First-principles data

PBEsol run on Cd2SeTe(11-20) slab in P3m1, 6.6-Å-thick slab finished: electron affinity = 3.84 eV
PBE run on InAlS3(11-20) slab in R3c, 12.6-Å-thick slab finished: electron affinity = 4.98 eV
PW91 run on AlPN2 in C2/m, two-dimensional crystal, 1 layer thick finished: electron affinity = 4.27 eV
PBEsol run on CsLaCdN2 in Cmc21, (100) surface, 3.7 Å film finished: electron affinity = 1.38 eV
HSE06@PBE run on layered α-lithium metaaluminate(11-20) slab, 7.1-Å-thick slab finished: electron affinity = 2.08 eV
BLYP run on O3-type sodium thiochromite(11-20) slab, 8.8-Å-thick slab finished: electron affinity = 3.67 eV
vdW-DF-C09 run on rubidium bromide (RbBr), (001)-cut slab, ≈10 Å thick, Rb → K substitution at the outermost Rb sites finished: electron affinity = 1.20 eV
PBE run on HfSnS4 in C2/m, two-dimensional crystal, 2-layer-thick film finished: electron affinity = 6.31 eV
PBE run on sodium tetrachlorobismuthate (NaBiCl4), two-dimensional crystal finished: electron affinity = 4.64 eV
PBEsol run on barium tritelluride (BaTe3) in P-42_1m, (100) slab, 11.9-Å-thick slab finished: electron affinity = 4.04 eV
HSE06@PBE run on Al3Sb2As(11-20) slab in P3m1, 4.3-Å-thick slab finished: electron affinity = 3.41 eV
PBEsol run on LiGe2N3 in Cmc21, (110) surface, 14.3 Å film finished: electron affinity = 3.24 eV
PBE run on ScInN2(010) slab in Pmmn, 6.9-Å-thick slab finished: electron affinity = 3.00 eV
rSCAN run on zinc-blende cadmium monoxide(110) slab, 7.2-Å-thick slab finished: electron affinity = 5.07 eV
PBE run on Pb2SSe in R-3m, (11-20) surface, 4.3 Å film finished: electron affinity = 3.14 eV
LDA run on 3R-silver aluminium oxide(11-20) slab, 4.3-Å-thick slab finished: electron affinity = 4.11 eV
optB88-vdW run on InAlO3(11-20) slab in R3c, 5.2-Å-thick slab finished: electron affinity = 5.01 eV
r2SCAN+D3(BJ) run on MgZnI4 in P2/m, two-dimensional crystal, 1 layer thick finished: electron affinity = 4.03 eV
PBEsol run on SnGe2SeTe2(11-20) slab in P3m1, 8.3-Å-thick slab finished: electron affinity = 4.11 eV
rev-vdW-DF2 run on GeSb2Se2Te2 in R3m, two-dimensional crystal, 2-layer-thick film (remark: doubtful) finished: electron affinity = 4.89 eV
PBE run on TiSiC2(11-20) slab in P3m1, 6.5-Å-thick slab finished: electron affinity = 3.25 eV
HSEsol run on InAlPSb(11-20) slab in P3m1, 4.3-Å-thick slab finished: electron affinity = 3.51 eV
PBEsol run on LiBiI4(110) slab in Imma, 12.5-Å-thick slab finished: electron affinity = 4.16 eV
PBEsol run on B4 magnesium monosulfide(10-10) slab, 13.9-Å-thick slab finished: electron affinity = 3.24 eV